Simulation summary

- clean NiAl(110) surface after uptake of 17.3 N atoms/nm², removal of one surface atom as Ni(g), periodic surface cell, 0.92 nm² in area: RPBE//r2SCAN+rVV10 (remark: not checked against measurements; a rebuilt layer, which a real surface needn't reach; an upper bound) removal energy (at the easiest site found, with any ligands taken from the surface) 4.13 eV
- elementary step CH3CH* + * → CH3C* + H* on TaSi2(10-12) with Si termination: harmonic transition-state theory on rev-vdW-DF2 (remark: this method missed its lab check on barriers) log10 of the forward rate constant in s⁻¹ (200 °C) 9.6, log10 of the forward rate constant in s⁻¹ (300 °C) 10.2, log10 of the forward rate constant in s⁻¹ (400 °C) 10.6, log10 of the backward rate constant in s⁻¹ (300 °C, per site at unit coverages) 7.5
- the gas-phase dissociation InMe2(dmae) → InMe(dmae) + CH3, dmae: 2-dimethylaminoethoxo: PBE0-D3(BJ)//ωB97X-D3(BJ) (remark: not checked against measurements) bond dissociation energy at 0 K 2.66 eV
- Y-doped wurtzite GaN with Y on 33.3% of cation sites, (0001) film, +1% biaxial strain, one Ga32Y16N48 SQS: GGA-PBEsol (remark: not checked against measurements) static permittivity perpendicular to c (at fixed strain) 12.43, static permittivity along c (at fixed strain) 16.78
- Nb on Ta's site in amorphous TaN, mean over sites: RPBE on r2SCAN geometries (remark: not checked against measurements; a learned potential made the glass; sites were chosen for an easy hop of the host's atom) binding energy to a neighbouring Ta vacancy (positive if they attract) -0.08 eV, barrier to hop into a neighbouring Ta vacancy 1.48 eV, activation energy of the vacancy hop relative to Ta's own (barrier difference less binding) -0.10 eV
- wurtzite GaN (P63mc), Cu on Ga's site, net spin 1 μB at charge -1 and 0 μB at charge -2: r²SCAN mass-weighted displacement ΔQ between the charge states (-1/-2) 1.09 amu^½ Å, largest displacement of an atom between the charge states (-1/-2) 0.12 Å
- Ge(100) (2×1) dimer surface, one OH and one H per dimer, OH on the same-side atom of successive dimers, reaction O-H* + WF6 → O-WF5* + HF (first ligand exchange), slab model with a 1.28 nm² lateral cell: r2SCAN+rVV10 (remark: this method missed its lab check on barriers) activation barrier (from the adsorbed state) 0.80 eV, transition-state energy (relative to the separated reactants) -0.12 eV, reverse barrier (from the adsorbed products) 1.18 eV, overall barrier (largest rise from any state to a later one, desorption included) 0.80 eV
- α-SnO (P4/nmm), Fe on Sn's site: r2SCAN+rVV10 Bader charge of the Fe atom (defect charge 0) 1.32 e
- O at the Σ7 (321)[-111] symmetric tilt grain boundary in fcc Rh, one solute atom per 0.81 nm²: r²SCAN (remark: only its sign was checked against measurements; the host has moments that may be an artifact) Rice-Wang change in the work of separation per solute atom (negative if embrittling) (solute at its most stable site on either fracture surface) -2.30 eV, change in the work of separation per area (solute at its most stable site on either fracture surface) -0.45 J/m²
- germanium-doped Hf0.5Zr0.5O2, orthorhombic, space group Pbcn (No. 60), 3.12% cation-site doping, zero stress, one Zr16Hf15GeO64 special quasirandom structure (SQS): GGA-PBEsol (remark: not checked against measurements) shortest edge of the pseudocubic cell 4.935 Å, middle edge of the pseudocubic cell 5.181 Å, longest edge of the pseudocubic cell 5.671 Å
- Rh2B (Pnma): RPBE//rev-vdW-DF2 (remark: not checked against measurements) energy of formation -0.21 eV/atom
- B3 aluminium phosphide, arsenic incorporated on the phosphorus sublattice, uncharged: PBEsol (partly with r2SCAN force constants) + T-matrix and Boltzmann transport (remark: the same calculation in r2SCAN missed its lab check) threshold defect concentration (lowering the lattice thermal conductivity at 300 K by 10%) 1.2e+19 cm⁻³, threshold defect concentration (lowering the lattice thermal conductivity at 300 K by 50%) 2.2e+20 cm⁻³
- the gas-phase dissociative electron attachment e⁻ + TaO(NH2)3 → Ta(NH2)3 + O⁻: CCSD(T)//ωB97X-D3(BJ) (remark: not checked against measurements) thermochemical threshold energy at 0 K 6.99 eV
- gaseous SbFBr, name: bromofluoroantimony: ωB97X-D3(BJ) harmonic wavenumber (mode 1 of 3 in ascending order) 151 cm-1, harmonic wavenumber (mode 2 of 3 in ascending order) 280 cm-1, harmonic wavenumber (mode 3 of 3 in ascending order) 625 cm-1
- amorphous Ga-Zn oxide (Ga:Zn = 1:1), O atom (neighbours Ga at 1.83 Å (which has 3 O), Ga at 1.85 Å (4 O), Zn at 1.91 Å (4 O); 2.95 Å from the defect) at an O vacancy (charge +1; the missing O was bonded to 1 Ga and 2 Zn; nearest metals Ga at 1.8 Å, Zn at 2.1 Å, Zn at 2.2 Å, Ga at 2.9 Å and Ga at 3.3 Å): HSE06 on r2SCAN geometries (remark: a learned potential made the glass; this form is never the stable one in HSE06) net s spin on the atom (in its PAW sphere) 0.012 electrons, net p spin on the atom (in its PAW sphere) 0.045 electrons
- gas-phase reaction AlMe3 → AlMe2 + Me: a collision-limit estimate on r2SCAN-D4//PBE0-D3(BJ) (remark: not checked against measurements) log10 of an upper bound on the high-pressure rate constant in s⁻¹ (200 °C) -17.3, log10 of an upper bound on the high-pressure rate constant in s⁻¹ (300 °C) -11.1, log10 of an upper bound on the high-pressure rate constant in s⁻¹ (400 °C) -6.8